Calculated properties

Al at the coincidence boundary between Mo (110) and Ru (0001), substituting on the most open Mo site, one solute atom per 1.05 nm², matched at 15:16 surface cells, rotated by 24.7°, Ru strained by 3% and 0.9% by r²SCAN (remark: not checked against measurements; an idealized interface, with no sites tried inside the Ru) → E_seg vs. substitutional solute in bulk Mo (E_seg < 0: segregation favored) -0.19 eV
Al at the coincidence interface of Mo(110) with Ta-terminated WC-type TaN(0001), substituting on the most open Mo site, one solute atom per 1.05 nm², matched at 15:14 surface cells, rotated by 0.4°, TaN strained by 1.4% and -0.7% by r²SCAN (remark: not checked against measurements; an idealized interface, with no sites tried inside the TaN) → E_seg vs. substitutional solute in bulk Mo (E_seg < 0: segregation favored) 0.07 eV
Cu solute at the Σ9(114)[1-10] STGB in bcc Mo, one solute atom per 0.84 nm² by RPBE (remark: the same calculation in r2SCAN missed its lab check) → minimum segregation energy over all sites, relative to a substitutional site in bulk Mo (negative if bound) -0.87 eV
Sn segregant at the coincidence interface between Mo(110) and β-Si3N4(0001), substituting for Mo 3.1 Å from the interface plane, one solute atom per 1.05 nm², matched at 15:2 surface cells, rotated by 19.5°, Si3N4 strained by 3.6% and 1.5% by r²SCAN (remark: not checked against measurements; an idealized interface, with no sites tried inside the Si3N4) → E_seg vs. substitutional solute in bulk Mo (E_seg < 0: segregation favored) 0.08 eV
Nb at the coincidence interface of Mo(110) with TiN(001), substituting for Mo 3.2 Å from the interface plane, one solute atom per 0.84 nm², matched at 12:10 surface cells, rotated by 26.2°, TiN strained by -1.9% and -4.1% by r²SCAN (remark: not checked against measurements; an idealized interface, with no sites tried inside the TiN) → E_seg vs. substitutional solute in bulk Mo (E_seg < 0: segregation favored) 0.01 eV
Ni at the coincidence interface of Mo(110) with O-terminated α-quartz SiO2(0001), most stable interstitial site, one solute atom per 1.19 nm², matched at 17:6 surface cells, rotated by 4.7°, SiO2 strained by -0.9% and -4.3% by r²SCAN (remark: not checked against measurements; an idealized interface, with no sites tried inside the SiO2; the partner has distorted) → E_seg vs. substitutional solute in bulk Mo (E_seg < 0: segregation favored) -1.41 eV
S at the Mo(110)/α-Al2O3(0001) coincidence interface with Al-terminated α-Al2O3, one solute atom per 0.77 nm², matched at 11:4 surface cells, rotated by 7.1°, Al2O3 strained by 2.4% and -3.9% by GGA-PBEsol (remark: not checked against measurements; an idealized interface, with no sites tried inside the Al2O3; the cell's two interfaces act on each other across the thin layer) → minimum segregation energy over all sites, relative to a substitutional site in bulk Mo (negative if bound) -2.40 eV
W at the coincidence boundary between Mo (110) and Ti (0001), one solute atom per 1.05 nm², matched at 15:14 surface cells, rotated by 0.4°, Ti strained by 1.4% and -0.6% by GGA-PBEsol (remark: not checked against measurements; an idealized interface, with no sites tried inside the Ti; the partner has distorted; a lower, rearranged form isn't counted) → minimum segregation energy over all sites, relative to a substitutional site in bulk Mo (negative if bound) -0.77 eV
S at the coincidence-site interface formed by Mo(110) and 3C-SiC(111) with Si termination, one solute atom per 0.84 nm², matched at 6:5 surface cells, rotated by 19.5°, SiC strained by 2.3% and 0.2% by GGA-PBEsol (remark: not checked against measurements; an idealized interface, with no sites tried inside the SiC) → minimum segregation energy over all sites, relative to a substitutional site in bulk Mo (negative if bound) -1.62 eV